DFT results

* BiSbSeTe2 (space group P2/m, monoclinic), 2D slab, layer number N = 1: rev-vdW-DF2 E_vac − E_CBM 4.60 eV
* MoTe4Br (space group P-1, triclinic), 2D slab, 2 monolayers: LAK E_vac − E_CBM 3.79 eV
* YBi2SbS6 (space group Cm), sheet, 1 layer: HSE06@PBE (remark: doubtful) E_vac − E_CBM 4.59 eV
* diamond-cubic Ge(001) surface (space group Fd-3m, cubic), H-capped slab of thickness 7.1 Å: LDA E_vac − E_CBM 3.05 eV
* SrAs2O6 (space group P-31m), (11-20) surface, 4.9 Å film: PBE E_vac − E_CBM 3.54 eV
* InGaN2(010) surface (space group Cm, monoclinic), 5.0 Å slab: PBEsol E_vac − E_CBM 4.75 eV
* Al2NP (space group P3m1), (11-20) surface, 8.6 Å film: r2SCAN E_vac − E_CBM 3.67 eV
* Ga2TeSe (space group P3m1, trigonal), 2D slab, 2 monolayers: LDA (remark: doubtful) E_vac − E_CBM 4.78 eV
* AlBN2(11-20) surface (space group P3m1, trigonal), 7.2 Å slab: PBE E_vac − E_CBM 2.52 eV
* beta-LiAsSe2(010) surface, 5.4 Å slab: PBEsol E_vac − E_CBM 4.40 eV
* LiGaSe2(11-20) surface (space group R3m, rhombohedral), 4.1 Å slab: MS2 E_vac − E_CBM 3.51 eV
* Al2SiO5(001) surface (space group Cmcm, orthorhombic), 4.5 Å slab: PBEsol E_vac − E_CBM 2.49 eV